Simulation summary

Task: estimate the r2SCAN meta-GGA result for SrHg2Ge2 (space group I4/mmm).
Answer: ΔE_f -0.21 eV/atom

Task: estimate the BEEF-vdW result for InGaPSb (space group Cc).
Answer: ΔE_f -0.19 eV/atom